DFT results

Crystal, Space group, Theory, Bulk modulus K [GPa]
CoNiSn4, R-3m, PET-OMat-S (machine-learned potential), 84